First-principles data

* TiWC2 in P63/mmc, ion: Cu, by: interstitial, directions: 1: r²SCAN (on a learned potential's structures, which DFT didn't relax again where its forces were small, with any size correction from that potential's own relaxations) migration barrier for interstitial Cu 1.84 eV